compound & symmetry & system & method & result \\
\hline
Pb5SSe3Te & I4mm, tetragonal & - & HSE06 & theoretical smallest valence-to-conduction band gap at the same k-point 0.828 eV \\
HfZr4N5 & I4/mmm & +2.4% biaxial strain in the (001) plane & r2SCAN & out-of-plane strain ε⊥ for the (001) orientation -1.130 % \\
GaAlAs2 & C2/m & on the lattice of GaAlP2 & r2SCAN & Debye temperature (elastic) 366.6 K \\
Co2Ni3Cu2Al7 & Amm2, orthorhombic & - & MACE-MPA-0 (machine-learned potential) & lowest optical phonon frequency at Γ (imaginary shown as negative) 39.37 cm⁻¹ \\